Simulation summary

Crystal  Symmetry  Functional  Remark  Formation energy [eV/atom]
Rh2Mg2Sn  P-3m1, #164  r2SCAN+SOC  -  -0.46
VHg5Ag2  I4/mmm, #139  HSE06  doubtful: it includes the strain energy of another functional's geometry  0.03
Ag2P2S7  C2/m, #12  BEEF-vdW  doubtful: it includes the strain energy of another functional's geometry  0.05
barium metaniobate  Pmma, #51  r2SCAN  -  -3.14
Rb2BaPb2Te4  C2/m  PBEsol  -  -0.87
In2Hf3N4  P-3m1, #164  PET-OMat-S (machine-learned potential)  -  -0.54
Ca2AsN3  Cmc21, #36  PBEsol  -  -0.69
ZnHg3S4  R3m  PET-OMAD-S (machine-learned potential)  -  -0.32
Hf2Sn2SSe7  P3m1, #156  r2SCAN+rVV10  doubtful: it includes the strain energy of another functional's geometry  -1.03
Ga2B2N3Sb  R3m, #160  rev-vdW-DF2  -  -0.35
Cu2Li2MoO4  C2/m, #12  N12  doubtful: it includes the strain energy of another functional's geometry  -1.17
ZrMo4Se10  P-3m1  rVV10  -  -0.51
InAlPSb  Pmmm  WC  doubtful: it includes the strain energy of another functional's geometry  0.26
Au4Pd4Ge  I4/mmm, #139  r2SCAN+SOC  -  -0.12
CaSbS3  R-3  r2SCAN+rVV10  doubtful: it includes the strain energy of another functional's geometry  -1.01
C2H9N4Te4P  Cc, #9  rVV10  -  -0.01
Ba2Pd2SeS3  C2, #5  MACE-MPA-0+D3(BJ) (machine-learned potential)  -  -1.27
Pb2TaO4  I4/mmm, #139  rSCAN  doubtful: it includes the strain energy of another functional's geometry  -1.91
SrSc2HfO6  P-6m2, #187  PBEsol  -  -2.99
Ba4Nb2O9  P63/m, #176  vdW-DF-C09  doubtful: it includes the strain energy of another functional's geometry  -3.21
Nb2PtAg3  Pmm2  HSE06  doubtful: it includes the strain energy of another functional's geometry  0.03
Ti8NiCd3  P4/mmm, #123  r2SCAN  -  -0.14
TiV2S6  P-31m, #162  r2SCAN+rVV10  -  -1.25
AlGaN2  P21/m, #11  vdW-DF-C09  doubtful: it includes the strain energy of another functional's geometry  -0.15